Calculated properties

| Formula | Method | Remark | Shortest Nb_ads–Nb_surf distance [angstrom] | Shortest adsorbate-to-substrate Nb–Si bond distance [angstrom] | Shortest adsorbate-to-substrate F–Si bond distance [angstrom] | Longest Nb-F bond length in the adsorbate [angstrom] |
|---|---|---|---|---|---|---|
| surface-bound NbF$_{4}$ on silicon-terminated NbSi$_{2}$(10$\bar{1}$2) | rev-vdW-DF2 | some starts fell apart, so it may be short-lived | 2.74 | 2.91 | 1.72 | 2.31 |